First-principles data

## GaNiAs in F-43m
DFT (PBE) results
E_form: -0.26 eV atom⁻¹

## GeBiSbS₄ in R3m
DFT-LDA results
E_form: -0.44 eV atom⁻¹

## Sc₂BiLaO₆ in P4/mmm
DFT (PBEsol) results
E_form: -2.80 eV atom⁻¹

## MoZrHfN₃ in P-3m1
PET-OMat-S (machine-learned potential) results
E_form: -1.28 eV atom⁻¹

## beta-PtO2 in Pnnm
DFT (PBE) results
E_form: -0.47 eV atom⁻¹
observed: PtO2 (phase not stated): formation enthalpy = -134 kJ/mol (298 K)

## YScIn₄As₅N in P3m1
DFT (PBEsol) results
E_form: -0.29 eV atom⁻¹

## In₂O₃ (indium oxide) in Pnma
revPBE results
E_form: -1.20 eV atom⁻¹
observed: In2O3 (Ia-3): formation enthalpy = -930.9 kJ/mol, or -1.93 eV/atom (298 K)

## TaRhBa₃O₇ in I4mm
DFT-LDA results
remark: doubtful: it includes the strain energy of another functional's geometry
E_form: -2.80 eV atom⁻¹